First-principles data

Within WC, a (100) slab of MoAl in P4/nmm (8.0 Å thin film) is found to have a density of states within about 0.2 eV of the Fermi level of 0.898 states/eV per atom.

A (110) slab of TiAu3Zn2 in P4/mmm (8.6 Å thin film) was studied in r²SCAN, where its density of states within about 0.2 eV of the Fermi level equals 0.473 states/eV per atom and its largest spin moment on one atom equals 1.251 μB.

A (10-10)-oriented slab of WTi2O6 (approximately 13 Å thick, indexed in the unit cell of the ordered structure) was studied in PBEsol, where its density of states within about 0.2 eV of the Fermi level equals 0.567 states/eV per atom and its largest spin moment on one atom equals 0.000 μB.

Within BEEF-vdW, a (110) slab of MoMn2Ga in Fm-3m (8.2 Å thin film) (remark: doubtful) is found to have a density of states within about 0.2 eV of the Fermi level of 1.043 states/eV per atom, a spin polarisation near the Fermi level of -11.75 % and a largest spin moment on one atom of 3.386 μB.

A (10-10) slab of ScPd6Sn2 in P-62m (12.9 Å thin film) was studied in PBEsol, where its density of states within about 0.2 eV of the Fermi level equals 0.396 states/eV per atom.

Within r²SCAN, the (110) surface of MoRh3Al2 in P4/mmm (8.1 Å film) is found to have a density of states within about 0.2 eV of the Fermi level of 0.564 states/eV per atom.

Within vdW-DF3-opt1, a (11-20)-oriented slab of SrRh2Zn (slab thickness of about 11 Å, indexed in the ordered cell, Rh atoms nearest the surface replaced with Ir) is found to have a density of states within about 0.2 eV of the Fermi level of 0.885 states/eV per atom.

Within mBEEF, a (100) slab of CrRh in Cmmm (5.7 Å thin film) is found to have a density of states within about 0.2 eV of the Fermi level of 1.043 states/eV per atom.